Formula  Symmetry  Case  Method  Remark  Result
Cd6S5Te  C2  (100)-oriented surface, 12.6 Å thick  PBEsol  -  surface energy σ 0.42 J/m²
Rb4RhO5  I4  F(O) (site 1 of 2), 1/15 substitution  PBEsol+DMFT  -  largest paramagnetic-state d-shell local moment at long times 1.821 μB; largest instantaneous d-shell magnetic moment 2.142 μB
ordered Zn2Sn0.5Ge0.5O4  I-4m2  Cd(Zn), 1/8 substitution  r2SCAN  -  energy of substitution 1.10 eV
ordered Mg0.4Cd0.6S0.8Te0.2  I-4m2  Au(Cd) (next to 4 S), 1/15 substitution  PBEsol  -  total spin magnetic moment of the cell 0.972 μB; largest atomic spin magnetic moment 0.117 μB
Ti3Nb2VN6  Pmm2  Bi(Nb) (site 1 of 2), 1/8 substitution  PET-OMat-S (machine-learned potential)  -  energy of substitution 6.25 eV
Ag2NiAlTe4  C2  -  PBEsol  -  ρ 6.060 g/cm³; mean nearest-neighbour (NN) spacing 2.536 Å; average distance from Ni to its 4 nearest neighbors 2.444 Å
Ag5Cu4  Fmmm  -  optPBE-vdW  -  DOS near E_F (about ±0.2 eV) 0.277 states/eV per atom
Pt2NiCu5  Pbam  -  r2SCAN  -  a-axis lattice constant 5.216 Å; lattice constant b 10.44 Å; c 3.636 Å
In6N5As  Cm  neutral V(N) (site 3 of 3), 36-atom simulation cell  r2SCAN  -  mean outward displacement of first-shell atoms from the defect site 0.041 Å; largest displacement magnitude among host-lattice atoms 0.286 Å
Pd4Cu3In2  C2/m  neutral Cu(Pd) (next to 6 Cu, 3 In and 3 Pd), 36-atom supercell, referenced to the pure elements  r2SCAN+SOC  doubtful: it includes the strain energy of another functional's geometry  energy of formation 0.67 eV
YOs2Si2  I4/mmm  -  PET-OMat-S (machine-learned potential)  -  E_f -0.73 eV atom⁻¹
SrAuP  I4_1md  (100)-oriented surface, 4.3 Å thick  SG4  -  CBM depth below vacuum 1.56 eV
Pt5PdCo6  Immm  -  PET-OMat-S (machine-learned potential)  -  V/N 13.4 Å³/atom
SrPd2Bi  Pna2_1  -  PET-OMAD-S (machine-learned potential)  without LO-TO splitting  maximum zone-center phonon frequency (no LO-TO splitting) 178 cm-1
Mg3AgZn8  P3m1  neutral Mg vacancy (next to 4 Mg and 12 Zn), 36-atom cell, from the pure elements  SevenNet-l3i5 (machine-learned potential)  -  energy of formation 0.90 eV
CoPdNi3  R3m  (11-20)-oriented surface, 7.6 Å thick  BEEF-vdW  doubtful: it includes the strain energy of another functional's geometry  surface energy σ 1.82 J/m²
Sr3Sn2O7  Cmcm  As(O) (site 1 of 4), 1/28 substitution  PBEsol  doubtful  computed largest spacing between adjacent energy levels near the Fermi level 0.657 eV
ordered Ga2Se2Te0.5S0.5  Pmm2  -  PBEsol  -  V/N 27.8 Å³/atom
Ge2Si  C2  (001) surface, 12.1 Å film, hydrogen-capped  SG4  doubtful: it includes the strain energy of another functional's geometry  γ (relative to bulk and molecular H2) 0.467 J/m²
Sb8Se3  C2/m  S(Se) (3-fold site), 1/9 substitution  LDA  doubtful: it includes the strain energy of another functional's geometry  energy of substitution -0.06 eV
Ba5Mg4Ga  -  (110)-cut slab, slab thickness ca. 9 Å, Miller indices {110} referred to the underlying cubic lattice  HSE06  -  computed E_gap 0.00 eV
Zn3V2O8  R-3m  -  LDA  -  harmonic mean of the directional hole effective masses 1.305 m_0
ordered W0.8Mo0.2  I4/m  neutral W(Mo), 25-atom simulation cell  PBEsol  -  DOS near E_F (about ±0.4 eV) 0.528 states/eV per atom
Sc3CoAg2  Cmmm  neutral V(Sc) (14-fold site), 36-atom supercell, referenced to the pure elements  PBEsol  -  energy of formation 1.35 eV